First-principles data

Calculations on Pd$_2$Pt$_2$GeSi$_3$ (Pm) with MS2 yield a density of states within about 0.2 eV of the Fermi level of 0.261 states/eV per atom.

With DFT-PBE, we obtain for Zr$_2$CN (P4/mmm) (+1.5% uniaxial strain parallel to [001]) a density of states within about 0.2 eV of the Fermi level of 0.255 states/eV per atom, a mean Fermi velocity of 7.971 10⁵ m/s, an energy relative to the unstrained cell of 3.833 meV/atom and a uniaxial stress, positive in tension of 6.383 GPa.

With DFT-PBE, we obtain for elemental lead (Im$\bar{3}$m) a density of states within about 0.2 eV of the Fermi level of 0.609 states/eV per atom and a mean Fermi velocity of 12.76 10⁵ m/s.

With DFT-PBEsol, we obtain for MoNbS4 (Cmmm) a density of states within about 0.2 eV of the Fermi level of 0.655 states/eV per atom.

Calculations on Ni$_3$Sc (Pm$\bar{3}$m) (using the ScPd$_3$ cell parameters) with DFT-PBEsol yield a density of states within about 0.2 eV of the Fermi level of 1.146 states/eV per atom, a mean Fermi velocity of 1.886 10⁵ m/s, a spin polarisation near the Fermi level of -55.12 %, a shear modulus (Hill average) of 37.96 GPa, a Young's modulus (Hill average) of 90.17 GPa and an elastic constant C11 of 87.70 GPa.

Calculations on Pt$_3$TeSe$_5$ (Cm) (ε$_{biax}$ = +1.6% in the (010) plane, all other strains zero) with optB88-vdW yield a density of states within about 0.2 eV of the Fermi level of 0.263 states/eV per atom.

Calculations on TiVC2 (R-3m) with WC yield a density of states within about 0.2 eV of the Fermi level of 0.404 states/eV per atom and a mean Fermi velocity of 4.190 10⁵ m/s.

Measurements on InAs (F-43m) find a shear modulus of 28 GPa and a Young's modulus of 74 GPa. Calculations on rock-salt indium monoarsenide (Fm$\bar{3}$m) with DFT-PBEsol yield a density of states within about 0.2 eV of the Fermi level of 0.555 states/eV per atom, a mean Fermi velocity of 8.497 10⁵ m/s, a shear modulus (Hill average) of 30.58 GPa, a Young's modulus (Hill average) of 80.56 GPa, an elastic constant C11 of 158.1 GPa and an elastic constant C12 of 31.09 GPa.